rhombohedral CrAl15C12 (#160), double counting: fixed, bands: r2scan, kelvin: 600 / r2SCAN+DMFT at 600 K with a fixed double counting, paramagnetic / DMFT gap in the paramagnetic phase 0.0 eV / largest long-time local moment (z component, paramagnetic DMFT) 2.29 μB / max. local √⟨m_z²⟩ (DMFT) 2.72 μB
monoclinic Bi14Fe12O39 (#5) / r2SCAN+rVV10 / net spin moment 0.00 Bohr magnetons per atom
tetragonal V5Mn4C3 (#139) / DFT-r2SCAN / bulk modulus K 164 GPa
VSiF7 (P-1) / r2SCAN+U+rVV10 (remark: the magnetic order is undecided) / maximum atomic magnetic moment μ_max 1.54 μB / magnetization 0.18 T / energy change from FM to the most stable non-FM ordering 0.0 meV per magnetic atom